First-principles data

Compound & measured & Method & Remark & Result \\
\hline
InAs/InAs0.8125P0.1875 heterojunction, strained to InAs (001) & - & HSE06+SOC & - & electron barrier from the first layer into the second 0.082 eV; hole barrier from the first layer into the second 0.047 eV; calculated first layer's gap 0.300 eV; calculated second layer's gap 0.429 eV \\
AlP/Al0.875Ga0.125As0.3125P0.6875 heterojunction, strained to Al0.6875Ga0.3125P (001) & - & HSE06+SOC & - & electron barrier from the first layer into the second 0.110 eV; hole barrier from the first layer into the second -0.368 eV; calculated first layer's gap 2.237 eV; calculated second layer's gap 1.979 eV \\
AlSb/GaSb heterojunction, strained to InAs (001) & the interface of GaSb with AlSb: conduction band offset 0.51 eV (in size, (100) face, AlSb on GaSb(100), photoemission), valence band offset 0.4 eV (GaSb's edge is the higher, superlattice) & HSE06+SOC & - & electron barrier from the first layer into the second -0.363 eV; hole barrier from the first layer into the second -0.446 eV; calculated first layer's gap 1.419 eV; calculated second layer's gap 0.610 eV \\
GaAs0.9375Sb0.0625/Al0.9375Ga0.0625As0.8125Sb0.1875 heterojunction, strained to GaAs (001) & - & HSE06+SOC & - & electron barrier from the first layer into the second 0.074 eV; hole barrier from the first layer into the second 0.297 eV; calculated first layer's gap 1.133 eV; calculated second layer's gap 1.505 eV \\
In0.4375Al0.1875Ga0.375P/GaAs heterojunction, strained to GaAs (001) & - & HSE06+SOC & - & electron barrier from the first layer into the second -0.304 eV; hole barrier from the first layer into the second -0.569 eV; calculated first layer's gap 2.177 eV; calculated second layer's gap 1.304 eV \\
Zn0.625Mg0.375S0.6875Te0.3125/Zn0.6875Mg0.3125Se heterojunction, strained to Zn0.6875Mg0.3125Se (001) & - & HSE06+SOC & - & electron barrier from the first layer into the second -0.047 eV; hole barrier from the first layer into the second 0.338 eV; calculated first layer's gap 2.299 eV; calculated second layer's gap 2.590 eV \\
InAs0.25Sb0.75/In0.875Al0.125As0.375Sb0.625 heterojunction, strained to InAs0.25Sb0.75 (001) & - & HSE06+SOC & a layer has next to no gap & electron barrier from the first layer into the second 0.074 eV; hole barrier from the first layer into the second 0.030 eV; calculated first layer's gap -0.051 eV; calculated second layer's gap 0.053 eV \\
In0.125Ga0.875N/Al0.125Ga0.875N heterojunction, strained to GaN (0001) & - & HSE06+SOC & - & electron barrier from the first layer into the second 0.479 eV; calculated first layer's gap 2.746 eV; calculated second layer's gap 3.466 eV \\
In0.375Ga0.625As/In0.9375Ga0.0625P heterojunction, strained to InP (001) & - & HSE06+SOC & - & electron barrier from the first layer into the second 0.300 eV; hole barrier from the first layer into the second 0.463 eV; calculated first layer's gap 0.602 eV; calculated second layer's gap 1.365 eV \\
KTaO3/K0.5Na0.5TaO3 heterojunction, strained to PbTiO3 (001) & - & a dielectric-dependent hybrid+SOC & this method failed a lab check: barrier for electrons & electron barrier from the first layer into the second 0.140 eV \\
Sr0.5Pb0.5SnO3/KNbO3 heterojunction, strained to Sr0.5Pb0.5SnO3 (001) & - & a dielectric-dependent hybrid+SOC & this method failed a lab check: barrier for electrons & electron barrier from the first layer into the second -0.750 eV \\
Na0.5Ag0.5NbO3/SrSn0.75Ti0.25O3 on SrSn0.75Ti0.25O3(001) & - & a dielectric-dependent hybrid+SOC & this method failed a lab check: barrier for electrons & electron barrier from the first layer into the second 1.697 eV \\
InAs0.5P0.5/InAs0.875P0.125 on InAs0.875P0.125(110) & - & HSE06+SOC & - & electron barrier from the first layer into the second -0.108 eV; hole barrier from the first layer into the second -0.121 eV; calculated first layer's gap 0.648 eV; calculated second layer's gap 0.419 eV \\
CdS0.375Te0.625/CdSe0.875Te0.125 heterojunction, strained to Hg0.375Zn0.625Te (001) & - & HSE06+SOC & - & electron barrier from the first layer into the second -0.285 eV; hole barrier from the first layer into the second 0.271 eV; calculated first layer's gap 1.210 eV; calculated second layer's gap 1.196 eV \\
InAs/AlP0.0625Sb0.9375 on InAs(110) & - & HSE06+SOC & - & electron barrier from the first layer into the second 1.323 eV; hole barrier from the first layer into the second -0.199 eV; calculated first layer's gap 0.300 eV; calculated second layer's gap 1.424 eV \\
β-AlIn0.25Ga0.75O3/β-Al1.5In0.5O3 heterojunction, strained to β-Al0.25Ga1.75O3 (−201) & - & a dielectric-dependent hybrid+SOC & - & electron barrier from the first layer into the second 0.363 eV; calculated first layer's gap 5.776 eV; calculated second layer's gap 6.109 eV \\
GaSb/CdS0.6875Se0.3125 heterojunction, strained to InAs (110) & - & HSE06+SOC & this method failed a lab check: barrier for electrons & electron barrier from the first layer into the second -0.747 eV \\
In0.6875Al0.3125As/In0.75Ga0.25P heterojunction, strained to InP (001) & - & HSE06+SOC & - & electron barrier from the first layer into the second 0.082 eV; hole barrier from the first layer into the second 0.253 eV; calculated first layer's gap 1.003 eV; calculated second layer's gap 1.337 eV \\
InP/AlP0.375Sb0.625 heterojunction, strained to InP (001) & - & HSE06+SOC & - & electron barrier from the first layer into the second 0.484 eV; hole barrier from the first layer into the second -0.485 eV; calculated first layer's gap 1.384 eV; calculated second layer's gap 1.383 eV \\
MgS0.1875Se0.8125/Cd0.5625Mg0.4375S0.9375Te0.0625 heterojunction, strained to InP (001) & - & HSE06+SOC & - & electron barrier from the first layer into the second -0.774 eV; hole barrier from the first layer into the second -0.309 eV; calculated first layer's gap 3.606 eV; calculated second layer's gap 2.523 eV \\
Al0.375Ga0.625As/In0.125Ga0.875As heterojunction, strained to GaAs (110) & - & HSE06+SOC & - & electron barrier from the first layer into the second -0.418 eV; hole barrier from the first layer into the second -0.286 eV; calculated first layer's gap 1.811 eV; calculated second layer's gap 1.108 eV \\
Zn0.375Mg0.625S/ZnS0.6875Se0.0625Te0.25 heterojunction, strained to Zn0.375Mg0.625S (001) & - & HSE06+SOC & - & electron barrier from the first layer into the second -0.152 eV; hole barrier from the first layer into the second -1.513 eV; calculated first layer's gap 3.982 eV; calculated second layer's gap 2.317 eV \\
In0.9375Al0.0625As0.5625P0.4375/In0.4375Ga0.5625As0.8125P0.1875 on InP(001) & - & HSE06+SOC & - & electron barrier from the first layer into the second -0.023 eV; hole barrier from the first layer into the second -0.114 eV; calculated first layer's gap 0.893 eV; calculated second layer's gap 0.755 eV \\
β-Al1.25Ga0.75O3/β-Al1.5In0.25Ga0.25O3 heterojunction, strained to β-Al1.25Ga0.75O3 (010) & - & a dielectric-dependent hybrid+SOC & - & electron barrier from the first layer into the second -0.416 eV; calculated first layer's gap 6.737 eV; calculated second layer's gap 6.444 eV \\